Computed values

crystal & system & functional & remark & result \\
\hline
a-SiO2 with an OH site density of 4.1 sites/nm² & reaction O-H* + Mo(MeCp)(CO)2(NO) → O-Mo(CO)2(NO)* + MeCpH (Mo(MeCp)(CO)2(NO) = dicarbonyl(methylcyclopentadienyl)(nitrosyl)molybdenum) at a full inhibitor layer of acetic acid (bound by AcOH + OH* → C2H3O2* + H2O; 3.4 per nm²), less one molecule per cell,, supercell area of 1.45 nm² & HSE06-D3(BJ)//r²SCAN+rVV10 & not checked against measurements; a higher saddle may lie on the way; an unconfirmed saddle; one patch of a glass that a learned potential made; the slab has a lower form & transition-state level, with the zero of energy at the separated reactants 0.86 eV; activation energy from the adsorbed state 1.64 eV; inhibitor-induced shift in transition-state energy (inhibited minus uninhibited surface, each at its best site) 0.32 eV \\
clean (111) surface of copper & reaction HfCp(NMe2)3 → Hf(C5H5)(NMe2)2* + NMe2* (HfCp(NMe2)3 = (cyclopentadienyl)tris(dimethylamido)hafnium) at a full inhibitor layer of butyltrihydroxysilane (bound by Si(nBu)(OH)3 → SiC4H11O3* + ½ H2; 5.4 per nm²), less one molecule per cell,, supercell area of 1.48 nm² & rev-vdW-DF2//r²SCAN+rVV10 & not checked against measurements; a surface atom is drawn up, over an unknown barrier; from a constrained structure, not a true saddle; the inhibitors move aside, over an unknown barrier; the reference layer relaxed to a lower form & transition-state level, with the zero of energy at the separated reactants 3.55 eV; activation energy from the adsorbed state 4.05 eV; inhibitor-induced shift in transition-state energy (inhibited minus uninhibited surface, each at its best site) 3.74 eV \\
clean (110) surface of tungsten & reaction [C4H9S]* + Ru(tmm)(CO)3 → [C4H9S]Ru(tmm)(CO)2* + CO (Ru(tmm)(CO)3 = tricarbonyl(trimethylenemethane)ruthenium) at a full inhibitor layer of butanethiol (bound by BuSH → C4H9S* + ½ H2; 6.1 per nm²), supercell area of 1.48 nm² & r²SCAN+rVV10 & not checked against measurements; from a constrained structure, not a true saddle & transition-state level, with the zero of energy at the separated reactants 8.12 eV; activation energy from the adsorbed state 8.45 eV \\
a-HfO2 with an OH site density of 6.7 sites/nm² & reaction O-H* + HfCpCl3 → O-Hf(C5H5)Cl2* + HCl (HfCpCl3 = trichloro(cyclopentadienyl)hafnium) at a full inhibitor layer of aniline (bound by aniline + OH* → C6H6N* + H2O; 4.2 per nm²), supercell area of 1.19 nm² & ωB97M-V//r²SCAN+rVV10 & not checked against measurements; a higher saddle may lie on the way; from a constrained structure, not a true saddle; one patch of a glass that a learned potential made; the products lie above the transition state & transition-state level, with the zero of energy at the separated reactants 1.65 eV; inhibitor-induced shift in transition-state energy (inhibited minus uninhibited surface, each at its best site) 2.81 eV \\